{"compound": "Gd3Al5O12", "space_group": "Ia-3d", "method": "BEEF-vdW", "largest atomic moment [μB]": 6.84, "magnetisation [T]": 0.00, "lead of parallel spins over the best other order [meV per magnetic atom]": -1}
{"compound": "Ir7Cr3", "space_group": "Amm2, #38", "method": "r2SCAN", "largest atomic moment [μB]": 2.13, "magnetisation [T]": 0.00, "size of the spin polarisation at Fermi level [%]": 0.00}
{"compound": "In7PtMg16Cu8Se32", "space_group": "P1, #1", "method": "r2SCAN+rVV10", "largest atomic moment [μB]": 0.81, "magnetisation [T]": 0.00, "size of the spin polarisation at Fermi level [%]": 0.00, "lead of parallel spins over the best other order [meV per magnetic atom]": -18}
{"compound": "1T-NbTe2", "space_group": "P-3m1", "method": "r2SCAN+D4", "remark": "the magnetic order is undecided", "largest atomic moment [μB]": 0.23, "magnetisation [T]": 0.00, "size of the spin polarisation at Fermi level [%]": 0.00, "lead of parallel spins over the best other order [meV per magnetic atom]": -2}